DFT results

DFT (r2SCAN) predicts that SrZnS2 in Pnma has an energy above the convex hull of 82 meV atom⁻¹, a cohesive energy of 3.93 eV/atom and a crystal density of 3.80 g/cm³.

DFT (r2SCAN) gives orthorhombic Ca2BiO2(AsO4) in Cmc2_1 an electron mass parallel to the c-axis of 0.49 m_0, an electron m* (∥ a) of 0.91 m_0 and an electron effective mass along b of 7.5 m_0.

r2SCAN+rVV10 gives monoclinic SrSbAs in Cm an average Sr Bader charge of 1.39 e, an average Sb Bader charge of -0.45 e and an average As Bader charge of -0.94 e.

DFT (r2SCAN) predicts that hexagonal Mg4Ir2InSn in P-6m2 has a Sn 5s electron count per atom (filled states) of 1.6, a DOS-weighted average of E − EF over occupied Sn 5s states of -8.03 eV, a Sn 5p electron count per atom (filled states) of 3.3 and a DOS-weighted average of E − EF over occupied Sn 5p states of -3.41 eV.